Calculated properties

Sc2CF2 (R-3m); DFT-LDA (remark: doubtful); directional harmonic mean hole mass ⟨1/mh*⟩⁻¹: 1.028 mₑ
BaLaMn2S5 (P4/mmm); MACE-MPA-0 (machine-learned potential); elastic constant C44: 10.44 GPa; ν_VRH: 0.354; longitudinal wave velocity of the polycrystalline aggregate: 4.332 km s⁻¹; transverse wave speed cT in a polycrystalline solid: 2.060 km s⁻¹; Debye temperature from elastic constants: 242.3 K
LiTaIrAl (F-43m); GGA-PBEsol; CBM effective mass: 0.32 mₑ
Ru6CuRhAl16 (C2/m), biaxially strained by +2% in the (001) plane; r²SCAN; longest Cu–neighbour distance in the first coordination sphere: 3.236 angstrom; relative change in the (001) interplanar spacing: -1.749 %